First-principles data

Within DFT (PBEsol), the (110) surface of Bi2TiO5 (space group Cmc21) is found to have a surface formation energy of 0.77 J m⁻².
BaRu4Sn6(111) surface (space group I-42m, No. 121) was studied in RPBE, where its surface formation energy equals 0.94 J m⁻².
Within r2SCAN meta-GGA, Ta2Nb3Mo2(10-10) surface (space group R-3m, No. 166) is found to have a surface formation energy of 2.91 J m⁻².
Li3Ag3Sn2(01-18) surface (space group R3m, No. 160) was studied in r2SCAN meta-GGA, where its surface formation energy equals 0.70 J m⁻².
Within r2SCAN meta-GGA, CsCuS4(001) surface (space group P212121, No. 19) is found to have a surface formation energy of 0.15 J m⁻².
Within r2SCAN+rVV10, Cu2HgSiTe3S(001) surface (space group Cm, No. 8) (remark: may be polar) is found to have a surface formation energy of 0.83 J m⁻².
The (10-1) surface of Tb2NiMnO6 (space group P21/c) was studied in r2SCAN+U, where its surface formation energy equals 1.70 J m⁻².
Within r2SCAN meta-GGA, Sr6In2O(311) surface (space group Fm-3m, No. 225) is found to have a surface formation energy of 0.53 J m⁻².
Within r2SCAN+rVV10, Zr3Ge(510) surface (space group P42/n, No. 86) is found to have a surface formation energy of 2.07 J m⁻².
Within r2SCAN meta-GGA, Bi3CuNb12O36(10-2) surface (space group P1, No. 1) is found to have a surface formation energy of 0.73 J m⁻².
Dy2CdS4(311) surface (space group Fd-3m, No. 227) was studied in r2SCAN meta-GGA, where its surface formation energy equals 0.74 J m⁻².
SrMgSi(100) surface (space group Pnma, No. 62) was studied in r2SCAN meta-GGA, where its surface formation energy equals 0.81 J m⁻².